Simulation summary

Re at the bcc W Σ5 (210)[001] symmetric tilt GB, substituting on the most open W site, one solute atom per 0.90 nm² by r²SCAN (remark: this method missed its lab check) -> impurity segregation energy with respect to the substitutional position in bulk W (negative = attractive) 0.00 eV